harmonic transition-state theory on rev-vdW-DF2 predicts that the splitting of surface-bound HF into fluorine and hydrogen adatoms on the (110) face of molybdenum precovered with 10.7 oxygen atoms per square nanometer (slab cell with a surface area of 1.12 nm²) (remark: this method missed its lab check on clean surfaces' barriers; the layer has a lower arrangement that the search missed) has a log10 of the forward rate constant in s⁻¹ (200 °C) of 6.2, a log10 of the forward rate constant in s⁻¹ (300 °C) of 7.4, a log10 of the forward rate constant in s⁻¹ (400 °C) of 8.2 and a log10 of the reaction probability per collision from the gas (300 °C, if the layer doesn't block it) of -4.6.

harmonic transition-state theory on RPBE//rev-vdW-DF2 gives HCOOH* → CHOH* + O* on Rh(111) precovered with 9.9 CO/nm² (slab cell with a surface area of 1.01 nm²) (remark: the barrier may be too high, as the path starts above the reactants' lowest state; the reactant is unbound in this method, so this means little) a log10 of the forward rate constant in s⁻¹ (200 °C) of -13.2, a log10 of the forward rate constant in s⁻¹ (300 °C) of -8.8 and a log10 of the forward rate constant in s⁻¹ (400 °C) of -5.8.

harmonic transition-state theory on RPBE//rev-vdW-DF2 gives the H-transfer step from adsorbed CH$_{2}$CH to the Ru(10$\bar{1}$1) surface, CH$_{2}$CH* → C$_{2}$H$_{2}$* + H* a log10 of the forward rate constant in s⁻¹ (200 °C) of 11.9, a log10 of the forward rate constant in s⁻¹ (300 °C) of 12.1, a log10 of the forward rate constant in s⁻¹ (400 °C) of 12.3 and a log10 of the backward rate constant in s⁻¹ (300 °C, per site at unit coverages) of 6.5.

harmonic transition-state theory on rev-vdW-DF2 predicts that Ir(111): cyclo[CH$_{2}$CH$_{2}$CH$_{2}$CH$_{2}$CH]* → cyclo[CH$_{2}$CH$_{2}$CH$_{2}$CHCH]* + H* (remark: this method missed its lab check on barriers) has a log10 of the forward rate constant in s⁻¹ (200 °C) of 10.3, a log10 of the forward rate constant in s⁻¹ (300 °C) of 10.8, a log10 of the forward rate constant in s⁻¹ (400 °C) of 11.1 and a log10 of the backward rate constant in s⁻¹ (300 °C, per site at unit coverages) of 6.4.